[rev-vdW-DF2] the reaction Si3H8* → SiH3SiHSiH3* + H* on Ni/Si-terminated NiSi(111) precovered with 1.9 acac per nm², 1.54 nm² cell, acac: acetylacetonate (remark: this method missed its lab check on clean surfaces' barriers): reverse activation barrier from the separately adsorbed products = 1.18 eV
[RPBE//rev-vdW-DF2] SiH3CH3* → SiH2CH3* + H* over Si-terminated tetragonal MoSi2(112) in the presence of 1.8 C6H6 per nm², 1.65 nm² cell (remark: an adsorbed state may be short-lived): reverse activation barrier from the separately adsorbed products = 1.23 eV
[RPBE//rev-vdW-DF2] the reaction CH3CH2OH* → CH2CH2OH* + H* on Mo(110) precovered with 10.7 CO per nm², 1.12 nm² cell (remark: the barrier may be too high, as the path starts above the reactants' lowest state): reverse activation barrier from the separately adsorbed products = 0.97 eV, energy of the transition state relative to the gas-phase reactant = 2.91 eV, energy of the transition state less that on the clean surface, both relative to the gas = 2.13 eV
[optB88-vdW//rev-vdW-DF2] fragmentation of surface-bound SiH3CH3 into CH3 and SiH3 adsorbates on Si-terminated Mo3Si(110) after preadsorption of 7.4 × 10¹⁴ Br atoms/cm², 1.35 nm² cell (remark: the same calculation in rev-vdW-DF2 missed its lab check on clean surfaces' barriers; the layer rearranges into a higher form than its reference, and a lower one may exist; an adsorbed state may be short-lived): reverse activation barrier from the separately adsorbed products = 0.19 eV
[rev-vdW-DF2] SiH3CH3* ⟶ CH3* + SiH3* on Co/Si-terminated CoSi(100) with a Cp areal density of 1.9 per nm², 1.56 nm² cell (remark: this method missed its lab check on clean surfaces' barriers): reverse activation barrier from the separately adsorbed products = 1.14 eV, energy of the transition state relative to the gas-phase reactant = -0.16 eV
[rev-vdW-DF2] the reaction NH3* → NH2* + H* on Rh(111) precovered with 11.9 F per nm², 1.01 nm² cell (remark: this method missed its lab check on clean surfaces' barriers; the layer rearranges into a higher form than its reference, and a lower one may exist): reverse activation barrier from the separately adsorbed products = 0.45 eV
[r2SCAN+rVV10//rev-vdW-DF2] elementary step N2* → 2N* on Ir(111) in the presence of 7.8 NH* per nm², 1.03 nm² cell (remark: the same calculation in rev-vdW-DF2 missed its lab check on clean surfaces' barriers; the layer has a lower arrangement that the search missed; the layer rearranges into a higher form than its reference, and a lower one may exist): reverse activation barrier from the separately adsorbed products = 2.08 eV, energy of the transition state relative to the gas-phase reactant = 3.06 eV, energy of the transition state less that on the clean surface, both relative to the gas = 1.26 eV
[r2SCAN+rVV10//rev-vdW-DF2] formation of CHOH* and O* from HCOOH* on the Ru(10-15) slab with EtCp preadsorbed at a surface density of 1.8 nm⁻², 1.69 nm² cell (remark: the same calculation in rev-vdW-DF2 missed its lab check on clean surfaces' barriers): reverse activation barrier from the separately adsorbed products = 1.78 eV